| Formula | Symmetry | Case | Theory | Remark | Result |
|---|---|---|---|---|---|
| MnZr3Sc3Sb2 | P-62m | - | PBEsol | doubtful: it relaxed to a cell whose proportions differ from the given one's by over 8% | density of electronic states g(E) within roughly 0.4 eV on either side of the Fermi level 1.100 states/eV per atom; degree of spin polarisation around E_F 2.46 %; largest atomic spin magnetic moment 0.749 Bohr magnetons |
| Mo4VGeSi2 | C2/c | Al substituting for Ge, 1 in 4 | r2SCAN+SOC | - | density of electronic states g(E) within roughly 0.4 eV on either side of the Fermi level 0.571 states/eV per atom |
| Cu5Si2S7 | C2 | - | optB88-vdW | - | density of electronic states g(E) within roughly 0.4 eV on either side of the Fermi level 0.436 states/eV per atom |
| Sn5AgSr2 | I4mm | neutral vacancy on the Sn sublattice (8-fold site), 32-atom cell | HSE06 | - | density of electronic states g(E) within roughly 0.4 eV on either side of the Fermi level 0.352 states/eV per atom |